formula & space group & functional & surface energy σ [J m⁻²] \\
\hline
FeMn3P4 (011) surface & Pm, monoclinic & r²SCAN & 1.4 \\
Zn8Pd4Li (110) surface & I4/mmm, tetragonal & r²SCAN & 1.2 \\